A neutral K vacancy (6-fold site) in K4CdCl6 (R-3c) (44-atom cell, from the pure elements) was studied in r2SCAN, where its E_form equals 5.46 eV.
Within HSE06, the (0001) face of Mg3BN3 (P6_3/m) (4.5 Å thick film) is found to have a calculated min. direct gap of 3.210 eV.
Within r2SCAN, the V_Ni⁰ defect in Ni4Pd8La (I4/mmm) (26-atom supercell, elemental reference states) is found to have an E_form of 0.97 eV.
Ni7Fe2 (P-62m) was studied in PBEsol, where its density of states within about 0.4 eV of the Fermi energy equals 1.079 states/eV per atom, its spin polarization ratio near the Fermi energy equals -48.43 % and its highest spin moment of any atom equals 2.660 Bohr magnetons.
The (10-10) face of Zn2CdS3 (P31m) (11.7 Å thick film) was studied in r2SCAN, where its EA equals 3.67 eV.
Within PBEsol, a neutral Rh vacancy in MgY2Rh (P4/mmm) (32-atom cell) is found to have a density of states within about 0.4 eV of the Fermi energy of 0.799 states/eV per atom.
A neutral Cu-on-Ni antisite (site 6 of 7) in CoNi14Cu (Amm2) (48-atom cell) was studied in BEEF-vdW, where its density of states within about 0.4 eV of the Fermi energy equals 1.431 states/eV per atom, its spin polarization ratio near the Fermi energy equals -67.37 %, its total magnetization of the cell equals 28.68 Bohr magnetons and its highest spin moment of any atom equals 1.726 Bohr magnetons.
The Au_Ir defect in ZnIrMg (Imma) (25% Au doping) was studied in WC, where its density of states within about 0.4 eV of the Fermi energy equals 0.427 states/eV per atom.